First-principles data

Crystal & Space group & Case & Theory & Result \\
\hline
CTe2 & Pbcn & at 0.5 GPa & HSE06+D3 & longest C bond length in the first coordination shell 1.895 Å; volumetric strain -10.09 % \\
Si5C & P2/m & -0.75% biaxial strain in the (001) plane & r2SCAN & longest C bond length in the first coordination shell 1.630 Å \\
C24H12 & P21/c & at 4 GPa & HSE06+D3 & longest C bond length in the first coordination shell 1.414 Å; volumetric strain -16.35 % \\
CIF3 & Cmc21 & - & HSE06+D3 & longest C bond length in the first coordination shell 1.335 Å \\
Sn3SiC & Ima2 & - & r2SCAN & longest C bond length in the first coordination shell 1.678 Å \\
CH3Cl3Sn & Pnma & at 6 GPa & r²SCAN+D3(BJ) & longest C bond length in the first coordination shell 1.081 Å; volumetric strain -24.75 % \\
C24H16S2 & P21/c & at 0.5 GPa & HSE06+D3 & longest C bond length in the first coordination shell 1.495 Å; volumetric strain -4.063 % \\
C6H8I4Hg2N2 & P-1 & - & r²SCAN+D3(BJ) & longest C bond length in the first coordination shell 1.486 Å \\
C9H8BrNO & P-1 & at 4 GPa & r²SCAN+D3(BJ) & longest C bond length in the first coordination shell 1.495 Å; volumetric strain -15.32 % \\
C10H10Cl4N2Pt & C2/m & at 3 GPa & r²SCAN+D3(BJ) & longest C bond length in the first coordination shell 1.462 Å; volumetric strain -10.31 % \\
C10H10Br2N2 & P-1 & at 3 GPa & rVV10 & longest C bond length in the first coordination shell 1.468 Å; volumetric strain -13.92 % \\
C6H2Br2N2O & P212121 & - & HSE06+D3 & longest C bond length in the first coordination shell 1.431 Å \\